Within r²SCAN on HSE06 geometries, magnesium at the silicon position next to a fluorine interstitial defect in 4H-silicon carbide (4H polytype, charge 0, spin 1/2, on the quasi-cubic site of Si, about Cs symmetry, nucleus: F with 1 C at 1.44 Å and 1 Mg at 1.79 Å, part of the defect, 2.38 Å from the atom with the most spin) is found to have a N↑ − N↓ in the atom's Voronoi cell of 0.022 electrons.
Within r²SCAN on HSE06 geometries, tungsten at the hafnium position next to an oxygen vacancy in m-hafnium oxide (charge -1, spin 3/2, on the O site with 3 Hf at a mean 2.08 Å, about C1 symmetry, nucleus: Hf with 6 O at 2.04 to 2.25 Å, 2.95 Å from the atom with the most spin) is found to have a N↑ − N↓ in the atom's Voronoi cell of 0.059 electrons.